r2SCAN+U run on BaCr3(P2O7)2 (space group P21/c) finished: incompressibility = 62 GPa
r2SCAN, on the structure from HSEsol, of the electrons alone, at long wavelengths run on tetragonal SnHgRb2Te4 (space group I-42m) finished: n_r2SCAN = 2.685, r²SCAN-calculated refractive index anisotropy Δn = 0.548
AMSET without the carriers' screening of phonons (r2SCAN's bands fitted to HSE06's, with spin-orbit coupling) run on tetragonal CdBeGe2P4 (space group I-4) finished: relative contribution of polar optical phonons to hole scattering in the pure crystal at 600 K = 87 %, ratio of the maximum p-type power factor along the best axis to the worst-axis power factor at the same carrier concentration (AMSET, 600 K) = 1.1, (S²σ)_max for hole doping along the highest-PF axis (AMSET, T = 600 K) = 45.0 μW/(cm K²), AMSET electrical conductivity at 600 K for a hole concentration of 10¹⁹ cm⁻³ = 114 S/cm, μ_h (p = 10¹⁹ cm⁻³, 600 K, AMSET) = 71 cm2/V·s
strained cells' levels (r2SCAN, without spin-orbit coupling) run on tetragonal GaZn2NaTe4 (space group I-42m), temperature: 300, bands: hse06, carriers: holes, doping: 19 finished: DP constant for holes = 1.1 eV
r²SCAN run on orthorhombic Ni2Re (space group Immm) finished: magnetization M = 0.00 μB per atom
r²SCAN run on orthorhombic ZnAgCa3 (space group Pmc2_1) finished: ρ = 3.40 g cm⁻³, decomposition energy (negative if stable) = 4 meV/atom, energy of cohesion = 2.36 eV/atom, total density of states (TDOS) at E_F = 0.58 per eV per atom
r²SCAN run on Ni2TaAl (space group Fm-3m), (110) surface, no spin finished: work function = 4.48 eV
HSE06, on the structure from r2SCAN+D4, of the electrons alone, at long wavelengths run on orthorhombic silicon monotelluride (space group Pnma) finished: birefringence Δn calculated with HSE06 = 0.684, index of refraction calculated with HSE06 = 4.168